DFT results

CaAg2Al3 (space group P6/mmm) | DFT-r2SCAN | imaginary part of the interband dielectric function at 3 eV 15 | imaginary part of the interband dielectric function at 5 eV 4.6